DFT results

Calculations on CdS in F-43m (in tension along [110], other stresses relaxed) with r²SCAN yield a Young's modulus E in the linear elastic regime of 49 GPa.
Calculations on W in Pm-3n (A15 structure, in tension along [110], other stresses relaxed) with r²SCAN yield a Young's modulus E in the linear elastic regime of 332 GPa.
With r²SCAN, we obtain for O2Ti in I41/amd (anatase structure, in tension along [110], other stresses relaxed) a Young's modulus E in the linear elastic regime of 182 GPa.